Computed values

ordered Hf$_{0.5}$Ti$_{1.5}$Al (space group P$\bar{3}$m1, #164) was studied in MACE-MPA-0 (machine-learned potential), where its volume per atom equals 17.3 Å3/atom.